At the RPBE level, a single Cu adatom on Cu(111) with Pb in a quarter of its top layer (remark: the same calculation in r2SCAN+rVV10 missed its lab check on metal adatoms; the added element's arrangement is assumed) shows an energy change on adsorbing an isolated atom on the surface (negative if bound) of -2.309 eV.